First-principles data

| Formula | Theory | Remark | Result |
|---|---|---|---|
| C2/c Pd5B2(201) on I-42m Zr3GeO8(103) | r²SCAN+rVV10 | this method failed a lab check: work of separation | interfacial work of separation 2.15 J/m^2 |
| Ca(001) on Pt2Si(100) (ThH2 structure) | r²SCAN+rVV10 | this method failed its lab check | interfacial work of separation 2.84 J/m^2; work of adhesion (lesser of the work of separation and twice the metal surface energy) 1.10 J/m^2; contact angle 0 ° |
| perovskite YScO3(100)/fluorite CaF2(110) interface | r²SCAN+rVV10 with HSE06 band edges | - | VBM of YScO3 relative to CaF2 3.58 eV; CBM of YScO3 relative to CaF2 0.39 eV |
| GaP/Al0.125Ga0.875P on GaP(001) | HSE06 with spin–orbit coupling | - | CBM of Al0.125Ga0.875P relative to GaP -0.061 eV; VBM of GaP relative to Al0.125Ga0.875P 0.073 eV; calculated band gap Eg of GaP 2.218 eV; calculated band gap Eg of Al0.125Ga0.875P 2.230 eV |